DFT results

lone O2 molecule on free-standing monolayer h-BN with a 13-atom three-ring hole centred on one B, each of its 9 rim atoms carrying one H, noncovalently adsorbed
functional: r²SCAN+rVV10
distance of its centre of mass from the sheet's mid-plane: 1.09 Å
lateral distance of its centre of mass from the defect's centre: 0.05 Å
acute angle between the molecule's axis and the sheet's normal: 88 degrees
Bader charge of the molecule: -0.01 e
shortest distance from the molecule's O to the sheet's H: 2.53 Å
O-O bond length in the molecule: 1.224 Å